DFT results

According to r²SCAN, P on Si's site with added H near the interface of pseudomorphic Si0.5Ge0.5 on Si(001) (3.4 Å into the Si from interface 1) (remark: one site in one model; shallow levels aren't counted; the passivant doesn't stay bonded at the defect; its depth differs with its charge) has a stable charge across the gap of Si0.5Ge0.5 of 0.00 e.
At the HSE level, a Si dangling bond (backed by one Ge, one O and one Si) with B in place of the Si near the interface of SiO2 on Si0.5Ge0.5(001) strained to Si (0.7 Å into the Si0.5Ge0.5 from interface 2) (remark: one site in one model; shallow levels aren't counted) shows a stable charge across the gap of Si0.5Ge0.5 of 0.00 e.